amorphous 2:3:1 indium-gallium-zinc oxide, O atom (bonded to 2 In and 1 Ga at 1.84 to 2.19 Å), defect-free, quenched sample 7
functional: HSE06 on r2SCAN geometries
remark: such values missed their lab check; a learned potential made the glass
C_Q(¹⁷O): 5.57 MHz

amorphous Ga-Zn oxide (Ga:Zn = 2:1), O atom (of a hydroxyl; neighbours Ga at 1.91 Å (which has 5 O), Zn at 1.94 Å (4 O); H at 0.975 Å; 0.97 Å from the defect) at interstitial H (charge +1; as a hydroxyl; nearest metals Zn at 2.3 Å, Ga at 2.4 Å, Ga at 2.9 Å, Zn at 3.0 Å and Ga at 3.1 Å)
functional: LAK on r2SCAN geometries
remark: such values missed their lab check; a learned potential made the glass; includes a lasting rearrangement of the glass
C_Q(¹⁷O): 6.95 MHz
asymmetry η_Q of the quadrupole coupling tensor: 0.80

amorphous In-Zn oxide (In:Zn = 1:5), O atom (bonded to 1 In and 3 Zn; to 1 In and 2 Zn without the defect; 3.57 Å from the defect) at an O vacancy (charge 0; the missing O was bonded to 2 In and 2 Zn; nearest metals Zn at 1.7 Å, In at 1.9 Å, In at 2.3 Å, Zn at 2.3 Å and Zn at 2.9 Å)
functional: LAK on r2SCAN geometries
remark: such values missed their lab check; a learned potential made the glass; it may ionize in a larger cell
C_Q(¹⁷O): 3.14 MHz

amorphous 3:2:1 indium-gallium-zinc oxide, O atom (bonded to 1 In and 2 Ga; 3.12 Å from the defect) at interstitial H (charge +1; as a hydroxyl; nearest metals Ga at 2.5 Å, In at 2.7 Å, Zn at 2.8 Å, Ga at 3.1 Å and In at 3.1 Å)
functional: LAK on r2SCAN geometries
remark: such values missed their lab check; a learned potential made the glass; includes a lasting rearrangement of the glass
C_Q(¹⁷O): 3.57 MHz